## SSe<sub>3</sub>SnTa, two-dimensional structure
r2SCAN results
lattice parameter along the a axis: 3.657 angstrom
b-axis length: 6.733 angstrom
thickness between the outermost atoms: 3.103 angstrom